Within r²SCAN+rVV10, XeF2 on the chlorinated monoclinic HfO2 (-111) surface (Cl: 2.3 terminal, 6.9 bridging per nm²) (coverage 0.76 per nm², intact) (remark: at best metastable, as a reacted form is lower in r2SCAN+rVV10) is found to have a shortest adsorbate-surface F(ads)···Hf(surf) contact (non-bonded) of 3.52 Å and a largest adsorption-induced change in Xe-F bond length of 0.021 Å.